Calculated properties

rev-vdW-DF2 gives the surface reaction Ti(CH3CH(CH3)O)3(ads) → Ti(CH3CH(CH3)O)2(ads) + CH3CH(CH3)O(ads) on Al3Ti(110) with Al termination (remark: this method puts whole depositions too far uphill) a reaction energy for separately adsorbed reactants and products of 0.50 eV.
GGA-PBEsol predicts that randomly distributed Si_Hf substitutional defects in Hf2Si (dihafnium silicide) (space group I4/mcm) (6.2 per 100 lattice sites, or 9% of the Hf sites) has a d_min(Si–Si) of 2.38 Å, a d_min(Si–Hf) of 2.66 Å and a d_min(Hf–Hf) of 2.83 Å.
HSE06 + transition-state theory with r²SCAN prefactors predicts that O-vacancy defect in an a-Ga-Zn-O film composition of Ga:Zn = 1:5 (atomic) (mean over sites) (remark: a learned potential made the glass; not checked against measurements) has a log10 of the vacancy jump rate in Hz at 100 °C, lowest-barrier jump, charge state +2 of 2.4, a log10 of the vacancy jump rate in Hz at 250 °C, lowest-barrier jump, charge state +2 of 5.5 and a log10 of the vacancy jump rate in Hz at 400 °C, lowest-barrier jump, charge state +2 of 7.2.
r2SCAN meta-GGA predicts that a free-standing 0.19 nm thick (100) film of Ir (space group Fm-3m) (1 atomic layer) (remark: the relaxation wasn't fully converged; magnetic here, unlike the bulk, perhaps spuriously; functionals differ widely on its moments) has a highest atom-resolved magnetic moment of 1.71 μ_B and a net magnetic moment per 1-atom cell (sum of atomic moments) of 1.71 μ_B.
r²SCAN-D4/SMD//B3LYP-D4 predicts that the aqueous cleavage of the B-N bond of B(OH)2-NHB(NH2)2 (a cluster model of boron nitride) by HF with H3O⁺ (3 further explicit waters, etchant at 1 mol/L, its parts already together, associative path) (remark: this method missed its lab check; the change with temperature is unreliable) has a log10 of the reaction rate per bond in 1/s from the Eyring equation at 80 °C with the preassociated etchant complex at 1 M of 7.1.
ωB97M-V//PBE0-D3(BJ) predicts that the gas-phase reaction NFCl2 → NFCl + Cl (remark: not checked against measurements) has a bond-breaking enthalpy at 298 K of 151.1 kJ/mol, a reaction free energy at 298 K and 1 bar of 110 kJ/mol, a reaction free energy at 500 K and 1 bar of 82 kJ/mol and a reaction free energy at 700 K and 1 bar of 54 kJ/mol.
DLPNO-CCSD(T)/CBS//B3LYP-D4 plus ωB97M-V/SMD solvation predicts that the aqueous cleavage of the Si-F bond of Si(OH)3-F by NH3 (3 further explicit waters, etchant at 1 mol/L, associative path) (remark: this method missed its lab check; the change with temperature is unreliable) has a log10 of the Eyring rate constant per bond (s⁻¹) at 80 °C and 1 M etchant of -1.0.
RPBE gives Mn at the Rh/SiO2 coincidence phase boundary, (111) plane of Rh against the O-terminated (0001) plane of α-quartz SiO2 (one solute atom per 0.81 nm², matched at 13:4 surface cells, rotated by 13.9°, SiO2 strained by -1.5% and -1.5%) (remark: the same calculation in r2SCAN missed its lab check; an idealized interface, with no sites tried inside the SiO2; the fracture surfaces are metastable; the bare oxygen-rich face may have a lower form) an effect of solute on work of separation, per solute atom, Rice-Wang (positive = cohesion-enhancing, negative = embrittling), Rh-side fracture surface carrying the solute of 0.40 eV.
CCSD(T)//PBE0-D3(BJ) predicts that the gas-phase reaction Zn(C2H5)(hfac) → ZnH(hfac) + C2H4 (hfac: hexafluoroacetylacetonate) (remark: the same calculation in ωB97M-V missed its lab check) has a molar reaction enthalpy at 298 K of 102.9 kJ/mol.
HSE06 hybrid DFT predicts that an Y interstitial defect (Y_i) in Si (silicon) (net spin 1 μB at charge +2 and 2 μB at charge +1) (remark: the spin is unsure; such energies were too low in their lab check) has an E_em for electron capture at q = +2 (vertical, if radiative) of 0.47 eV, a vertical optical ionization energy, electron to the conduction band, initial charge state +1 of 0.59 eV, a vertical PL energy, valence band hole captured by the defect at q = +1 of 0.54 eV and a vertical absorption energy for exciting a valence band electron to the defect at charge +2 of 0.67 eV.
HSE06 on r²SCAN geometries gives an O atom (bonded to 3 Ga at 1.82 to 2.05 Å) in a-InGaO (In:Ga = 1:1) (defect-free, quenched sample 3) (remark: such values missed their lab check; a learned potential made the glass) a ¹⁷O quadrupole coupling constant (C_Q) of 4.76 MHz.
DFT-LDA predicts that MgO with the sodium chloride structure ((111) film clamped to the lattice of VN, space group R-3m) (remark: not checked against measurements) has a strain energy relative to the unstrained cell of 40.4 meV per formula unit, an average in-plane stress σ_avg (> 0 for tension) of -13.4 GPa and a biaxial misfit strain (+ tensile, − compressive) of -2.81 %.
r²SCAN + a Boltzmann size-effect model gives AlB2-type VB2 (space group P6/mmm) ((10-11) top surface, current along [-12-10], single crystal with fully diffuse surfaces) (remark: not checked against measurements; its bulk resistivity comes from a calculation that missed its lab check) a 295 K resistivity of a square nanowire, 5 nm × 5 nm cross-section of 26.4 μΩ·cm, a 295 K resistivity of a square nanowire, 10 nm × 10 nm cross-section of 17.4 μΩ·cm and a 295 K resistivity of a square nanowire, 20 nm × 20 nm cross-section of 12.9 μΩ·cm.
r²SCAN+rVV10 predicts that a free-standing (100) film of 2 cation layers cut from monoclinic (P21/c) Hf0.5Zr0.5O2 (Hf and Zr in alternate planes, bare) (remark: not checked against measurements; the k-mesh can miss a band edge) has an ionisation energy I (mean of top and bottom faces) of 7.62 eV, an electron affinity averaged over both surfaces of 3.60 eV and a calculated bandgap energy (counting any surface states) of 4.03 eV.
r²SCAN+rVV10 gives a Cl atom (bonded to Ta, and to Hf of the surface) of intact adsorbed TaCl5 on amorphous HfO2 surface at a coverage of 6.7 OH per nm² (coverage 0.84 per nm²) (remark: one small patch, and a learned potential made the glass; a bond of the surface opens) a d_Cl-Ta of 2.59 Å, a Cl–Hf(surf) bond length of 2.66 Å and a height along the surface normal, measured from the adsorbate-free slab's topmost heavy atom of 1.0 Å.
transition-state theory on optB88-vdW//r²SCAN+rVV10 gives the reaction [C5H14NSi]* + Ru(dmpd)2 → dmpd* + [C5H14NSi]Ru(dmpd)* (Ru(dmpd)2 = bis(2,4-dimethylpentadienyl)ruthenium) at a full inhibitor layer of (dimethylamino)trimethylsilane (bound by SiMe3(NMe2) → SiC5H14N* + ½ H2; 1.9 per nm²) on bare ruthenium(0001) (1.57 nm² cell, gas at 10 Pa) (remark: not checked against measurements; from a constrained structure, not a true saddle; with estimated vibrations) a decadic logarithm of the rate coefficient in s⁻¹ for reaction out of the adsorbed state at 250 °C of -17.9.
transition-state theory on r²SCAN+rVV10 predicts that bis(tert-butylimido)bis(dimethylamido)molybdenum adsorbed on a full inhibitor layer of acetic acid (bound by AcOH → C2H3O* + O* + ½ H2; 3.9 per nm²) on bare molybdenum(110) (1.54 nm² cell) (remark: not checked against measurements; with estimated vibrations) has an Arrhenius parameter E_a of molecular desorption at 250 °C of 0.91 eV, a log10 of the pre-exponential factor for molecular desorption in s⁻¹ at 250 °C of 19.7, a common logarithm of k_des in s⁻¹ for the molecularly adsorbed species leaving intact at 150 °C of 8.9, a common logarithm of k_des in s⁻¹ for the molecularly adsorbed species leaving intact at 250 °C of 11.0 and a common logarithm of k_des in s⁻¹ for the molecularly adsorbed species leaving intact at 350 °C of 12.4.
transition-state theory on rev-vdW-DF2//r²SCAN+rVV10 gives the reaction O-H* + MoO2Cl2 → O-MoO2Cl* + HCl at a full inhibitor layer of trimethoxy(propyl)silane (bound by Si(nPr)(OMe)3 + H* → SiC5H13O2* + CH4O; 1.8 per nm²) on TiN(111) capped by 1 ML O in the next-layer N positions, with one in three O bearing H (1.62 nm² cell, gas at 10 Pa) (remark: not checked against measurements; from a constrained structure, not a true saddle; other bonds change too; the adsorbed precursor is ionized, so this holds only at about one per cell; the products lie above the transition state; with estimated vibrations) an activation energy for reaction out of the adsorbed state from the Arrhenius equation at 400 °C of 0.53 eV and a decadic logarithm of the rate coefficient in s⁻¹ for reaction out of the adsorbed state at 400 °C of 8.0.
DFT-LDA gives a van der Waals stack of two oppositely oriented SnS2 monolayers in the AbC AcB arrangement (under a vertical pressure of 4 GPa, sites lettered from the bottom, anions in capitals) (remark: not checked against measurements) a valence-band maximum (VBM) vs. vacuum above the slab of -6.553 eV and a CBM energy referenced to the top-surface vacuum level of -5.456 eV.
r²SCAN + T-matrix and Boltzmann transport gives a Mn-on-Ge substitution (MnGe) in zinc-blende GeSi (ordered model, neutral, 3 unpaired electrons, 1e20 defects/cm³) (remark: this method missed its lab check; leaves out scattering by the defect's spin or reorientation; rough, as its electronic state depends on the k-points; the real, disordered material conducts heat much less well) a κ_L (300 K, boundary MFP 20 nm) of 7.27 W m⁻¹ K⁻¹, a κ_L (300 K, boundary MFP 100 nm) of 13.5 W m⁻¹ K⁻¹ and a κ_L (300 K, boundary MFP 1000 nm) of 19.3 W m⁻¹ K⁻¹.
ωB97M(2)//PBE0-D3(BJ) gives the gas-phase reaction Cu(dmap)2 → Cu(CH3N(CH2)CH2CH(CH3)O) + Hdmap (Hdmap: 1-dimethylamino-2-propanol, dmap: 1-dimethylamino-2-propoxide) (remark: not checked against measurements) a molar reaction enthalpy at 298 K of 225.8 kJ/mol.
r2SCAN meta-GGA predicts that bcc Mo(211) under a thin melt-quenched SiO2 layer deposited with about 4 extra O atoms per nm² (layer of 43 atoms per nm², mean of 2 samples, 146 Å² surface cell) (remark: a learned potential made the layer) has a mean length of the Mo–O bonds joining the added atoms to the substrate of 2.15 Å and a mean length of the Mo–Si bonds joining the added atoms to the substrate of 2.73 Å.
LAK on r²SCAN geometries predicts that an O atom (bonded to 2 In and 1 Zn; 2.49 Å from the defect) at an O vacancy (charge +2; the missing O was bonded to 3 In; nearest metals In at 2.3 Å, In at 2.5 Å, In at 3.0 Å, In at 3.2 Å and In at 3.3 Å) in a-In–Ga–Zn–O with cation ratio In:Ga:Zn = 5:1:6 (remark: such values missed their lab check; a learned potential made the glass; includes a lasting rearrangement of the glass) has a ¹⁷O quadrupole coupling constant (C_Q) of 4.73 MHz.
rev-vdW-DF2//r²SCAN+rVV10 predicts that RuCp2 adsorbed on bare amorphous InGaZnO4 (coverage 0.86 per nm², intact) (remark: not checked against measurements; one small patch, and a learned potential made the glass; a bond of the surface opens) has an E_slab+ads − E_slab − E_ads,free of -1.53 eV.
ωB97M-V/SMD//B3LYP-D4 gives the breaking of the Sc-O bond in a cluster model of Sc2O3, Sc(OH)2(H2O)-OSc(OH)2(H2O), on reaction with H3PO4 in the aqueous phase (3 further explicit waters, etchant at 1 mol/L, a path on which the metal first binds the new group) (remark: this method missed its lab check; the metal has fewer neighbors than in many solids, so may react far more easily than its film; the metal may hold too few waters; ωB97M-V's barriers on metals are below measured ones; forms with a further bridge, which can be much lower, were left out) a gas-phase electronic contribution to ΔG‡ at 25 °C of 25.3 kJ/mol, an implicit solvation term in ΔG‡ (25 °C) of 25.5 kJ/mol, a ΔZPE‡ at 25 °C of 2.8 kJ/mol, a ΔH_therm contribution to ΔG‡(25 °C) of -3.8 kJ/mol and a −TΔS contribution to ΔG‡ at 25 °C of 7.5 kJ/mol.
r²SCAN on r²SCAN+rVV10 geometries gives a freestanding (111)-oriented cubic fluorite CeO2 (Fm-3m) film 5 cation layers thick (with 7 H2O taken up on each face per 51 Å² cell) (remark: not checked against measurements; some molecules are loosely bound and turn easily; sensitive to the arrangement of H) an abs. face-to-face vacuum-level offset of 0.00 eV.
HSE06 on r²SCAN geometries gives a Zn atom (bonded to 4 O; 3.82 Å from the defect) at an O vacancy holding one H (charge +1; as H on metal; the missing O was bonded to 2 Ga and 1 Zn; nearest metals Ga at 1.8 Å, Zn at 1.9 Å, Zn at 2.5 Å, Ga at 3.2 Å and Zn at 3.6 Å) in a-GaZnO (Ga:Zn = 1:2) (remark: such values missed their lab check; a learned potential made the glass; includes a lasting rearrangement of the glass) a ⁶⁷Zn NMR quadrupolar coupling parameter C_Q of -12.5 MHz.
r2SCAN meta-GGA gives P21/m AuAl(010) with one adsorbed O atom per cell (160 Å² surface cell, cell with β = 92°) (remark: not checked against measurements; includes a change of the whole surface's reconstruction; a wider cell would probably scatter more) a share of surface-reflected electrons that conserve k∥ of 0.74 and a fraction of electrons reflected into a different band of 0.30.
ωB97X-D3(BJ) gives gaseous Hf(SH)4⁻ (doublet, anion of: tetrakis(sulfanyl)hafnium) a ZPE correction of 0.952 eV.
r²SCAN+rVV10 gives CO2 on the siloxane-terminated α-quartz SiO2(0001) surface (coverage 0.70 per nm², intact) a shortest nonbonded distance from C of the adsorbed species to O of the substrate surface of 2.96 Å and a largest C-O bond length change, adsorbed minus free molecule of 0.001 Å.
PBEsol ΔSCF on r²SCAN+rVV10 geometries predicts that a surface Al atom (bonded to 6 Ru and 3 Al, and to O of the adsorbate; level with the adsorbate-free surface's top heavy atom) beside reacted HCOOH (split into CHO2 (on Al and Ru) and H (on Ru)) on clean RuAl(110) (coverage 1.00 per nm²) (remark: its lab check passed, but had no case like this; its calibration, in a metal, may not carry over; other products may be lower) has an Al 2p3/2 binding energy (referenced to the Fermi level, calibrated to one measured line) of 72.36 eV.
r2SCAN meta-GGA gives Si-doped InP (F-43m, 6.1×10²⁰ cm⁻³, 3.12% of P sites substituted) (periodic array of neutral dopants, at the undoped r2SCAN+rVV10 lattice, no spin-orbit coupling) (remark: the same calculation in HSE06 missed its lab check) an upward shift of the absorption onset energy of 0.246 eV, an optical (conductivity) effective mass of holes of 0.513 m_0 and a ħω_p of 1.28 eV.